Calculated properties

Compound, Case, Functional, Remark, Result
α-cristobalite SiO2(101) terminated by 4.9 non-geminal single silanol groups per nm², "reaction O-AlMe(OiPr)* + O3 → O-AlMe(OCMe2-OOOH)* (oxidant's insertion; following O-H* + AlMe2(OiPr) → O-AlMe(OiPr)* + CH4; the grafted Al is bonded to one O and one OH of the surface), surface supercell of 1.63 nm²", RPBE//r2SCAN+rVV10, not checked against measurements; a lower path may exist; a spin crossing wasn't calculated; one determinant describes ozone poorly; the saddle covers only part of the step, activation barrier (from the adsorbed state) 0.32 eV; transition-state energy (relative to the separated reactants) 0.40 eV
Cl-terminated Si(001)-(2×1) under +3.0% biaxial strain, "reaction H(g) + Cl* → HCl(g) (abstraction by a radical) at a surface Si atom, surface supercell of 2.51 nm²", r2SCAN+rVV10, this method missed its lab check on barriers, "activation barrier (from the adsorbed state) 0.25 eV; transition-state energy (relative to the separated reactants) 0.18 eV; reverse barrier (from the adsorbed products) 0.77 eV; overall barrier (largest rise from any state to a later one, desorption included) 0.25 eV"